DFT results

non-crystalline In-Ga oxide of metal composition In:Ga = 1:5, 108 O atoms, defect-free, quenched sample 8
functional: LAK on r2SCAN geometries
remark: such values missed their lab check; a learned potential made the glass
mean size of the quadrupole coupling C_Q of ¹⁷O (over all): 4.60 MHz
mean size of the quadrupole coupling C_Q of ¹⁷O (over the 94 bonded to 3 metals): 4.87 MHz
mean size of the quadrupole coupling C_Q of ¹⁷O (over the 12 bonded to 4 metals): 2.39 MHz